First-principles data

Formula, Space group, Theory, Remark, ΔH_mix relative to PtNiCu2 (P4mm) and PtNiRu2 (P4mm) [meV/atom]
Cu3 Ni2 Pt2 Ru1, I4mm, r2SCAN-L, doubtful: it includes the strain energy of another functional's geometry, 112.7